DFT results

[r2SCAN+rVV10] non-crystalline SiO2 with 4.1 surface OH groups per square nanometer, reaction [C7H17NO2Si]H* + Ru(EtCp)2 → [C7H17NO2Si]Ru(EtCp)* + EtCpH (Ru(EtCp)2 = bis(ethylcyclopentadienyl)ruthenium) at a full inhibitor layer of (3-aminopropyl)triethoxysilane (bound by APTES + H* → SiC7H18NO2* + C2H6O; 1.4 per nm²), in-plane cell area 1.45 nm² (remark: an unconfirmed saddle; one patch of a glass that a learned potential made; the slab has a lower form): reacting H-C distance at the transition state = 1.23 Å, reacting Ru-N distance at the transition state = 2.09 Å, reacting N-H distance at the transition state = 1.54 Å, reacting Ru-C distance at the transition state (shortest of 5) = 2.10 Å, reacting Ru-C distance at the transition state (longest of 5) = 3.08 Å